orthorhombic intermetallic Ni3CuAl2 in Cmmm, (100) facet, 5.2 Å thick
functional: r²SCAN
electron work function: 4.55 eV